Computed values

α-cristobalite SiO2(101) with 4.9 single silanols per nm², Al atom (in AlCl; bonded to Cl, and to 2 O and Si of the surface) of reacted AlCl (turned into AlClHO (with OH from the slab, on O and Si)), coverage 0.61 per nm² | r2SCAN+rVV10 (remark: other products may be lower) | Al–Cl bond length 2.12 angstrom | shortest adsorbate–surface Al–O distance 1.73 angstrom | longest adsorbate–surface Al–O bond 1.99 angstrom | d(Al–Si_surf) 2.49 angstrom | perpendicular height above the outermost heavy atom of the adsorbate-free substrate 0.4 angstrom